La,V co-doped antipolar orthorhombic Pbca ZrO2 with 6.25% La and 6.25% V on the cation sites, fully relaxed, single Zr28La2V2O64 SQS by HSE06 on r2SCAN+rVV10 geometries (remark: not checked against measurements) => relative energy with respect to the monoclinic phase 72.6 meV per formula unit
antipolar orthorhombic (Pbca) ZrO2 with Ga on 6.25% of the cation sites and V on 6.25% of the cation sites, stress-free, one quasi-random Zr28Ga2V2O64 cell by LDA (remark: not checked against measurements) => relative energy with respect to the monoclinic phase 37.2 meV per formula unit
Al,P:HfO2, orthorhombic Pbcn, 9.38% Al + 9.38% P on cation sites, fully relaxed, single Hf26Al3P3O64 SQS by HSE06 on r2SCAN+rVV10 geometries (remark: not checked against measurements) => relative energy with respect to the monoclinic phase 124.4 meV per formula unit